Zn3TiSc2 (No. 123), (110) facet, film 4.6 angstroms in thickness by hybrid DFT (HSE06) => work function 3.95 eV
Hf2Bi4Cu4O8SeS3 (No. 38) by DFT (r2SCAN) (remark: doubtful: the cell and its end members may not have kept one structure) => energy of mixing from Cu2Bi2HfO4Se2 and Cu2Bi2HfO4S2 in the I4/mmm structure 1.378 meV/atom
La3FeC3 (Cmcm), (001) surface, 10.9 Å film by HSE12s (remark: doubtful: it includes the strain energy of another functional's geometry) => surface energy 0.95 J/m²
SiSe2 (No. 14), substitutional Rh impurity at the Si site (site 2 of 2), sublattice concentration 1/8 by MACE-MPA-0+D3(BJ) (machine-learned potential) => substitution energy 1.47 eV